Computed values

Formula & Space group & Method & Computed Eg [eV] \\
\hline
Au3AsS4 & Pmn2_1, orthorhombic & r²SCAN-L & 0.2 \\